Calculated properties

With PBEsol, we obtain for rhombohedral Bi2PdCaO6 (space group R3) a volume of 13.8 Å³ per atom.